Calculated properties

Crystal & Symmetry & Case & Theory & Remark & Result \\
\hline
monoclinic La$_2$Co$_2$Pb$_3$GeSi$_2$ & C2 & - & r²SCAN & - & isotropic aggregate V$_S$ 2.179 km/s; Debye temperature derived from elastic moduli 258.7 K \\
monoclinic Co$_2$Sb$_2$TeS & P2$_1$ & - & MACE-MPA-0 (machine-learned potential) & - & bulk elastic modulus 101 GPa \\
tetragonal WPt$_6$Ni & P4/mmm & Au-for-Pt substitution (next to 8 Pt and 4 W), substitution level 1/24 & r²SCAN & - & unit-cell edge length a 3.930 angstrom; cell parameter along the c axis 7.701 angstrom; average distance from the impurity site to the 12 nearest atoms 2.769 angstrom; per-atom volume change ΔV/V$_0$ 0.428 % \\
orthorhombic AtBr$_2$Cl & Cmc2$_1$ & - & r2SCAN+D3(BJ) & doubtful: it relaxed to a cell whose proportions differ from the given one's by over 8% & bulk elastic modulus 13 GPa \\
rhombohedral Cd$_4$SnS$_4$Se & R3m & neutral Cd vacancy defect (site 1 of 4), relative to the pure elements, supercell of 30 atoms & r²SCAN & - & formation energy E$_f$ 1.18 eV \\
orthorhombic Ti$_5$VRh$_6$ & Immm & (001) surface, film thickness 12.1 Å & r²SCAN & - & work function Φ 4.29 eV \\
trigonal Hf$_2$TiTe$_6$ & P$\bar{3}$m1 & Se-for-Te substitution (site 1 of 3), substitution level 1/24 & rev-vdW-DF2 & doubtful: it includes the strain energy of another functional's geometry & ΔE$_{sub}$ -0.77 eV \\
Ruddlesden-Popper strontium orthostannate & I4/mmm & - & rigid-ion Morse (force field) & - & volume per atom 15.0 A^3/atom \\
tetragonal ordered Nb$_2$W$_{2.5}$Mo$_{0.5}$ & P4/mmm & (110) surface, film thickness 9.0 Å & AM05 & doubtful & density of states within about 0.2 eV of the Fermi energy 0.752 states/eV per atom \\
HfZr2TiN4 & P-6m2 & - & HSE06 & - & density of states within about 0.2 eV of the Fermi energy 0.242 states/eV per atom \\
orthorhombic NbCl$_2$I$_2$ & Immm & neutral I antisite on the Cl site, relative to the pure elements, supercell of 40 atoms & PET-OMat-S+D3(BJ) (machine-learned potential) & - & formation energy E$_f$ 1.14 eV \\
orthorhombic N4 Nb1 Ti1 W2 & #25 & neutral W-site vacancy (VW) (site 2 of 2), supercell of 32 atoms & r²SCAN & - & mean outward NN displacement Δr around the defect 0.087 angstrom; maximum host-atom displacement 0.110 angstrom \\
triclinic PtPd$_3$Te$_2$Se$_6$ & P1 & - & OFR2 & - & density of states within about 0.4 eV of the Fermi energy 0.403 states/eV per atom \\
triclinic ordered Sn$_{0.25}$Ge$_{0.5625}$Si$_{0.1875}$ & P1 & P-for-Ge substitution (site 7 of 9), substitution level 1/18 & N12 & doubtful & ΔE$_{sub}$ 0.15 eV \\
monoclinic In$_6$Ga & C2/m & - & HSE06 & - & density of states within about 0.4 eV of the Fermi energy 0.407 states/eV per atom \\
3R-ScAgO$_2$ & - & (11$\bar{2}$0) surface, film thickness 8.0 Å & LDA & doubtful: it includes the strain energy of another functional's geometry & specific surface energy 1.25 J/m² \\